Calculated properties

scandium aluminum oxide (ScAlO3) (#148) by DFT-LDA => G_VRH 105.2 GPa, E_Hill 272.8 GPa, single-crystal elastic constant C11 387.7 GPa, single-crystal elastic constant C12 184.9 GPa, single-crystal elastic constant C13 134.0 GPa [lab value: ScAlO3 (perovskite, Pnma): shear modulus = 140 GPa (isotropic aggregate value)]
zincblende SiGe by PET-MAD-S 1.6 (machine-learned potential) => G_VRH 47.44 GPa, E_Hill 118.3 GPa, enthalpy of mixing ΔH_mix with respect to pure Fd-3m germanium and Fd-3m silicon 10.11 meV per atom, Voigt-Reuss-Hill Poisson ratio ν_VRH 0.247, speed of sound (longitudinal, polycrystalline) 6.014 km/s, transverse acoustic velocity v_T in polycrystalline form 3.485 km/s